compound & space group & case & theory & result \\
\hline
27R-silicon carbide & - & +3% strain applied along the [1$\bar{1}$00] axis & PBEsol & E$_{strain}$ 13.12 meV atom⁻¹; applied uniaxial stress (σ > 0 for tension) 13.46 GPa \\
trigonal Si$_3$C & P3m1 & under 10 GPa pressure & HISS & calculated E$_g$ 0.00 eV \\
orthorhombic InSc$_4$N$_5$ & Immm & - & vdW-DF2 & V/N 12.4 A^3/atom \\
berndtite (tin disulfide) & P$\bar{3}$m1 & -3% strain applied along the [1$\bar{1}$00] axis & r2SCAN+D3(BJ) & mean lateral strain ε$_{lat}$ 0.810 % \\